First-principles data

Within r2SCAN+U, LuNiO3 perovskite (P2_1/c) is found to have a largest atomic moment of 1.49 μB, a magnetisation of 0.23 T and a lead of parallel spins over the best other order of 24 meV per magnetic atom. As measured, LuNiO3 (P21/c) has an ordered moment of 0.7 μB (monoclinic P21/n, for Ni, smaller-moment Ni site, charge-ordered).
AgCrP2Se6 (C2) was studied in r2SCAN+rVV10 (remark: the magnetic order is undecided), where its largest atomic moment equals 2.92 μB, its magnetisation equals 0.15 T and its lead of parallel spins over the best other order equals 0.0 meV per magnetic atom.
Within DFT-r2SCAN, Al15Mg8O32Os (R-3m) (remark: the magnetic order is undecided) is found to have a largest atomic moment of 0.55 μB, a magnetisation of 0.02 T and a lead of parallel spins over the best other order of 0.0 meV per magnetic atom.
Ga15O48RuSi16 (Cm) was studied in DFT-r2SCAN (remark: the magnetic order is undecided), where its largest atomic moment equals 0.50 μB, its magnetisation equals 0.01 T and its lead of parallel spins over the best other order equals 0.0 meV per magnetic atom.
O4PtV (I4_1md) was studied in r2SCAN+U+rVV10, where its largest atomic moment equals 0.87 μB, its magnetisation equals 0.00 T and its lead of parallel spins over the best other order equals -4 meV per magnetic atom.
NiTaO4 (I41md) was studied in DFT-r2SCAN, where its largest atomic moment equals 0.97 μB, its magnetisation equals 0.18 T and its lead of parallel spins over the best other order equals 28 meV per magnetic atom.
Within r2SCAN+rVV10, In31MoS16Sn16 (P2) (remark: the magnetic order is undecided) is found to have a largest atomic moment of 1.96 μB, a magnetisation of 0.00 T and a lead of parallel spins over the best other order of -2 meV per magnetic atom.
Within r2SCAN+rVV10, CoNaO6SmW (P2_1) (remark: 4f moments left out) is found to have a largest atomic moment of 2.54 μB, a magnetisation of 0.00 T and a lead of parallel spins over the best other order of -6 meV per magnetic atom.
Within DFT-r2SCAN, Fe7Os (Im-3m) is found to have a largest atomic moment of 2.87 μB, a magnetisation of 2.33 T, a size of the spin polarisation at Fermi level of 35 % and a lead of parallel spins over the best other order of 97 meV per magnetic atom.
In16O32PdZn7 (P-43m) was studied in r2SCANh (remark: the magnetic order is undecided), where its largest atomic moment equals 1.27 μB and its magnetisation equals 0.03 T.
brannerite-type MnO6V2 was studied in r2SCAN+rVV10, where its largest atomic moment equals 3.91 μB, its magnetisation equals 0.00 T and its lead of parallel spins over the best other order equals -1 meV per magnetic atom.
calcium-ferrite-type FeNaO4Sn was studied in r2SCAN+U, where its largest atomic moment equals 3.97 μB, its magnetisation equals 0.00 T and its lead of parallel spins over the best other order equals -2 meV per magnetic atom.
Ag8F48MoV7 (P-1) was studied in DFT-r2SCAN, where its largest atomic moment equals 0.40 μB, its magnetisation equals 0.01 T and its lead of parallel spins over the best other order equals 5 meV per magnetic atom.
Gd3Pd5 (Cmcm) was studied in DFT-PBEsol (remark: the magnetic order is undecided), where its largest atomic moment equals 6.95 μB, its magnetisation equals 0.53 T, its size of the spin polarisation at Fermi level equals 0.00 % and its lead of parallel spins over the best other order equals -7 meV per magnetic atom.
Within r2SCAN+rVV10, MnPdTe4 (C2/m) is found to have a largest atomic moment of 3.70 μB, a magnetisation of 0.00 T, a size of the spin polarisation at Fermi level of 0.00 % and a lead of parallel spins over the best other order of -7 meV per magnetic atom.
Within DFT-r2SCAN, Cu48MnSn15 (Fmm2) (remark: the magnetic order is undecided) is found to have a largest atomic moment of 4.10 μB, a magnetisation of 0.06 T, a size of the spin polarisation at Fermi level of 1 % and a lead of parallel spins over the best other order of -1 meV per magnetic atom.
Within DFT-r2SCAN, Fe3GaPt4 (Pmmm) is found to have a largest atomic moment of 3.32 μB, a magnetisation of 1.11 T, a size of the spin polarisation at Fermi level of 52 % and a lead of parallel spins over the best other order of 19 meV per magnetic atom.
Within DFT-r2SCAN, Co5Fe6Mn (Cmmm) is found to have a largest atomic moment of 3.08 μB, a magnetisation of 2.47 T, a size of the spin polarisation at Fermi level of 45 % and a lead of parallel spins over the best other order of 58 meV per magnetic atom.
Within DFT-r2SCAN, LaNi4As2 (P42/mnm) (remark: the magnetic order is undecided) is found to have a largest atomic moment of 0.14 μB, a magnetisation of 0.06 T, a size of the spin polarisation at Fermi level of 7 % and a lead of parallel spins over the best other order of 1 meV per magnetic atom.
CrLi2NaO4 (I-42m) was studied in r2SCAN+U (remark: the magnetic order is undecided), where its largest atomic moment equals 0.80 μB, its magnetisation equals 0.00 T and its lead of parallel spins over the best other order equals -1 meV per magnetic atom.
Within DFT-PBEsol, orthorhombic perovskite CaO3V (remark: the magnetic order is undecided) is found to have a largest atomic moment of 0.05 μB, a magnetisation of 0.02 T, a size of the spin polarisation at Fermi level of 4 % and a lead of parallel spins over the best other order of -2 meV per magnetic atom.
TiV3O9 (Cc) was studied in r2SCAN+U (remark: the magnetic order is undecided), where its largest atomic moment equals 0.57 μB, its magnetisation equals 0.06 T and its lead of parallel spins over the best other order equals 1 meV per magnetic atom.
Within DFT-r2SCAN, β-NiZn (Pm-3m) is found to have a largest atomic moment of 0.22 μB, a magnetisation of 0.10 T, a size of the spin polarisation at Fermi level of 15 % and a lead of parallel spins over the best other order of 4 meV per magnetic atom.
Within DFT-r2SCAN, Fe3Ni4 (I4/mmm) is found to have a largest atomic moment of 3.10 μB, a magnetisation of 1.69 T, a size of the spin polarisation at Fermi level of 62 % and a lead of parallel spins over the best other order of 8 meV per magnetic atom.